Calculated properties

We ran PET-MAD-S 1.6 (machine-learned potential) on Y3Sc3RhPbSi (space group P-6, #174) (-3.6% biaxial strain in the (0001) plane) and found that its atomic volume is 23.1 Å3/atom.
When Ni2AgAl5 (space group P2, #3) is calculated with v2-sregTM, the calculated bandgap is 0.00 eV.
We ran DFT (r2SCAN) on Ba2Ca2Sb2Se (space group I4/mmm, #139) and found that its directionally averaged hole effective mass (harmonic mean) is 0.488 m0.
Experimentally, unstrained TlMnF3 (cubic perovskite, Pm-3m) has an ordered moment of 4.9 μB (for Mn, 4.2 K, neutron diffraction). When cubic perovskite TlMnF3 (-2% uniaxial strain along [001]) is calculated with B3PW91, the largest on-site spin moment is 4.601 Bohr magnetons.
We ran PET-OMat-S (machine-learned potential) on La3CuSiS7 (space group P63, #173) and found that its atomic volume is 22.7 Å3/atom.
We ran hybrid DFT (HSE06) on Zr4C2PSe (space group P-6m2, #187) and found that its calculated bandgap is 0.00 eV.
We ran DFT-PBEsol on KAuCl4 (space group P21/c, #14) (+1.6% uniaxial strain along [010]) and found that its elastic strain energy is 0.135 meV per atom and its tension-positive uniaxial stress is 0.149 GPa.
We ran MEAM (force field) on CrCo8 (space group I4/mmm) and found that its arithmetic mean of the Voigt and Reuss shear moduli is 77.51 GPa, its isotropic Young's modulus in the Voigt–Reuss–Hill (VRH) scheme is 205.4 GPa, its stiffness matrix element C11 is 306.6 GPa, its stiffness matrix element C12 is 128.6 GPa, its stiffness matrix element C13 is 152.1 GPa and its stiffness matrix element C33 is 278.9 GPa.
When B8 BaO (-1.6% biaxial strain in the (11-20) plane) is calculated with rigid-ion Morse (force field), the elastic strain energy is 3.235 meV per atom and the average of the two in-plane principal stresses (tension taken as positive) is -1.537 GPa.
We ran r2SCAN0 on Li2MgI4 (space group Cmmm) and found that its calculated bandgap is 5.33 eV.
We ran LDA+U on C4Cl3CoO4Sn (space group R3, #146) and found that its atomic volume is 17.4 Å3/atom.
When PbAgTeF (space group P4/nmm, #129) is calculated with PBEsol+SOC, the conduction-band effective mass is 0.29 m0.